CuAu-ordered Ga0.5Al0.5As (P-4m2), In-on-Al substitution (In_{Al}), chemically ordered alloy; HSE06 hybrid DFT; nearest-neighbour In–As distance, charge state 0: 2.58 angstrom; off-center distance of the In dopant, charge state 0: 0.01 angstrom